Q: What does VASP (RPBE) give for Pt on Ru(0001) at −2% strain and 150 °C?
A: The lowest energy of exchange with the subsurface layer is 0.44 eV, the metal–adsorbate stretching frequency of CO adsorbed atop is 504 cm^-1, the C–O stretching mode of atop-bound CO is 2082 cm^-1, the T_desorption is 297 K and the CO surface coverage is 0.20 ML.

Task: estimate the DFT code (PBE) result for Pt/Rh(111) at +0.5% strain, 250 °C, 10000 Pa.
Answer: lowest energy of exchange with the subsurface layer 0.29 eV, energy barrier for O + H 0.78 eV, OH + H activation energy (E_a) 0.20 eV and cleaning time (log10 of the value in seconds) -4.86

Q: What does RPBE give for −1% strained Pd(111) with a surface layer of Pt?
A: The lowest energy of exchange with the subsurface layer is -0.01 eV, the offset of OH above the linear scaling relation is 0.27 eV and the U_diss is 1.17 V.

Q: What does VASP (RPBE) give for Ru(0001)-supported Pt₃Sn at 170 °C under a pressure of 200 Pa?
A: The lowest energy of exchange with the subsurface layer is 1.06 eV, the OH + H activation energy (E_a) is 0.75 eV and the cleaning time (log10 of the value in seconds) is 2.88.